{"formula": "K3LaTh2Te6", "sg": "No. 12", "xc": "r2SCAN+rVV10", "density of states at the Fermi energy [per eV per atom]": 0.59}
{"formula": "La2NiRh4P3", "sg": "No. 115", "xc": "r2SCAN", "density of states at the Fermi energy [per eV per atom]": 0.64}